Simulation summary

SrSnAs [Cmcm] by MS-B86bl (remark: doubtful) → density of states within about 0.2 eV of the Fermi level 0.356 states/eV per atom
La2RhGa [P4/mmm] by WC → density of states within about 0.2 eV of the Fermi level 0.806 states/eV per atom, mean Fermi velocity 4.055 10⁵ m/s
SrMg2CuGa [I4mm], constrained to the SrMg2AuGa lattice by MS2 → density of states within about 0.2 eV of the Fermi level 0.651 states/eV per atom
NbRhAg2 [P4/mmm], constrained to the NbRhCo2 lattice by PBEsol → density of states within about 0.2 eV of the Fermi level 1.002 states/eV per atom, mean Fermi velocity 3.236 10⁵ m/s, elastic constant C11 658.2 GPa, elastic constant C12 381.1 GPa, elastic constant C13 523.4 GPa, elastic constant C33 602.2 GPa